DFT results

Compound	Symmetry	Method	Remark	Energy of mixing from K3NaAu2As2 and Cs3NaAu2As2 in the Pm structure [meV/atom]
Cs2KNaAu2As2	Pm	HSE06	doubtful: the cell and its end members may not have kept one structure	12.99